Computed values

Within r2SCAN+rVV10+SOC, Br substituting for Se (site 2 of 3) in a sheet of Hf2PtSe3Te3 (1 in 9) (remark: doubtful: it includes the strain energy of another functional's geometry) is found to have a substitution energy of -0.62 eV. Tungsten incorporated on the titanium sublattice in dimagnesium titanate (Mg₂TiO₄) in P4₁22 (1 out of 4) was studied in r2SCAN meta-GGA, where its a equals 5.988 Å, its c equals 8.444 Å, its ⟨d⟩ from the doped site to its 6 NNs equals 2.027 Å and its ΔV/V (per-atom volumes) equals 1.064 %. Within DFT (PBEsol), As substituting for C in Sc4C3 in I-43d (1 in 12) (remark: doubtful) is found to have a total magnetization of the cell of 0.240 μ_B and a largest atomic spin magnetic moment of 0.019 μ_B. Within optB88-vdW, a neutral rhodium vacancy in Ba₈Rh₃Ag in R3̄m (24-atom simulation cell, with respect to the elemental phases) (remark: doubtful: it includes the strain energy of another functional's geometry) is found to have a defect formation enthalpy ΔH_f of -0.44 eV. Within MS-PBEl, a neutral native indium interstitial in Ca₂AgIn₅ in I4/mmm (32-atom simulation cell, with respect to the elemental phases) (remark: doubtful: it includes the strain energy of another functional's geometry) is found to have a defect formation enthalpy ΔH_f of -0.65 eV. Hf₃Zr₃C₂P₂ in Cm was studied in PET-OMAD-S (machine-learned potential), where its volume equals 15.9 Å³/atom. Within HSE06 hybrid DFT, Ru₃CuAl₂(101̄0) in P3̄m1 (14.5 Å slab) is found to have a calculated bandgap of 0.00 eV. Within HSE06 hybrid DFT, the (110) face of ruthenium monoboride (RuB) in I4₁md (4.0 Å slab) is found to have an E_vac − E_CBM of 4.90 eV. Ga substituting for Sn in Zr3SnO8 in P-43m (1 in 4) was studied in r2SCAN meta-GGA, where its total magnetization of the cell equals 1 μ_B and its largest atomic spin magnetic moment equals 0.087 μ_B. Bismuth incorporated on the zirconium sublattice (site 2 of 2) in Zr₄GaN₂S in P6̄m2 (1 out of 16) was studied in r2SCAN-L, where its DOS within ~0.4 eV of E_F equals 0.393 states/eV per atom. Within HSEsol, a neutral titanium-on-molybdenum antisite defect (next to 7 Nb and 1 Ti) in TiNb₅Mo₆ in Immm (24 atoms/cell) is found to have a DOS within ~0.4 eV of E_F of 0.766 states/eV per atom. Within DFT (PBEsol), an ultrathin sheet of WMoS₃Se is found to have an a of 3.177 Å, a b lattice parameter of 5.493 Å and a thickness t measured between outermost atomic centres of 3.275 Å. In3Ga3PSb5 in Cm was studied in MACE-MPA-0 (machine-learned potential), where its heat of formation equals -0.16 eV atom⁻¹. Within r2SCAN meta-GGA, Cr2Pt6B in Fm-3m (remark: without LO-TO splitting) is found to have an ω_max(Γ) of 611 1/cm. Rb₂AgRhCl₆(101̄0) in P3̄m1 (12.0 Å slab) was studied in DFT (PBEsol), where its specific surface energy equals 0.10 J/m2. Cr substituting for Co (site 2 of 2) in Co3Se4O10Cl2 in C2/m (1 in 6) was studied in r2SCAN meta-GGA, where its total magnetization of the cell equals 17 μ_B and its largest atomic spin magnetic moment equals 2.622 μ_B. Within HSE06 hybrid DFT, W substituting for V in BiVO4 in Pnna (1 in 8) is found to have a calculated largest energy gap near the Fermi level of 1.872 eV, a calculated gap between the highest occupied and lowest unoccupied levels of 0.576 eV, a total magnetization of the cell of 1 μ_B and a largest atomic spin magnetic moment of 0.453 μ_B. A neutral Sc-on-Al antisite in ScGa2AlN4 in P-4m2 (32-atom cell, from the pure elements) was studied in HSE06 hybrid DFT (remark: doubtful: it includes the strain energy of another functional's geometry), where its defect formation enthalpy ΔH_f equals -0.04 eV. Within r2SCAN+D3(BJ), a sheet of CaOCl in C2/m (1 layer) (remark: doubtful) is found to have a CBM effective mass of 0.84 mₑ. A (010)-cut slab of Ag₂Cu₂TeO₆ (thickness ≈ 9 Å, indices referred to the ordered cell, Co substituted for the outermost Cu) was studied in HSE06 hybrid DFT, where its net spin moment equals 0.36 μB/atom. Within r2SCAN meta-GGA, La₃ScLu₄S₁₂ in Pm is found to have a crystallographic density D_x of 5.434 g/cm^3, an average distance from each atom to its closest neighbor of 2.663 Å, an a of 6.627 Å, a b lattice parameter of 9.855 Å, a c of 7.235 Å and an angle β between the conventional lattice vectors a and c of 90.67 degrees. Cr₈N(100) in P4₂/mnm (16.5 Å slab) was studied in HSE06 hybrid DFT (remark: doubtful: it includes the strain energy of another functional's geometry), where its specific surface energy equals 3.43 J/m2. Within HSE06 hybrid DFT, In₃AlO₆ in P6̄m2 is found to have a volume of 12.1 Å³/atom. Within HSE06 hybrid DFT, platinum incorporated on the scandium sublattice in 2H-ScCuO₂ in P6₃/mmc (1 out of 8) is found to have a calculated largest energy gap near the Fermi level of 2.020 eV, a calculated gap between the highest occupied and lowest unoccupied levels of 2.020 eV, a total magnetization of the cell of 1 μ_B and a largest atomic spin magnetic moment of 0.557 μ_B. Experiment gives undoped ScCuO2 (phase not stated) a band gap of 3.5 eV.